In the lab, SiO2 (I-42d) shows a = 5.07, c = 7.17 Å (β-cristobalite). In the lab, SiO2 (phase not stated) shows a density of 2.65 g/cm³ (crystalline). We ran PBEsol on β-cristobalite silica (#122) and found that its lattice constant a is 4.979 Å, its lattice constant c is 7.339 Å, its density is 2.194 g/cm³, its mean distance to the nearest neighbour is 1.621 Å and its shortest distance between two atoms is 1.621 Å.
We ran MACE-MPA-0 (machine-learned potential) on a V_Ga× center (site 3 of 4) in AlGa4P4As (#8) (30-atom supercell, referenced to the pure elements) and found that its formation energy is 2.82 eV.
We ran PBE+D3 on a sheet of Sb4Te5S (remark: doubtful) and found that its hole mass (harmonic mean over directions) is 0.638 m_e.
We ran PET-OMat-S (machine-learned potential) on the AlSc2N3(10-10) surface (#164) (8.1 Å thick film) and found that its surface energy is 2.76 J/m2.
When a V_C× center in Ti2Hf2CN3 (#166) (supercell of 32 atoms) is calculated with optB88-vdW, the density of states within about 0.4 eV of the Fermi level is 0.321 states/eV per atom.
When W2HfSnS8 (C2/m) is calculated with PET-OMAD-S (machine-learned potential), the bulk modulus is 38 GPa.
When the Cu2Ru4Ta3Ti3(10-10) surface (#164) (3.8 Å thick film) is calculated with PBE, the mean distance to the nearest neighbour is 2.474 Å, the distance between the film's outermost nuclei is 2.465 Å and the shortest distance between two atoms is 2.313 Å.
When CoNaOTe (#160) is calculated with SevenNet-l3i5 (machine-learned potential), the shear modulus (Hill average) is 12.70 GPa, the Young's modulus (Hill average) is 35.25 GPa, the elastic constant C11 is 97.74 GPa, the elastic constant C12 is 79.48 GPa, the elastic constant C13 is 38.12 GPa and the elastic constant C33 is 43.99 GPa.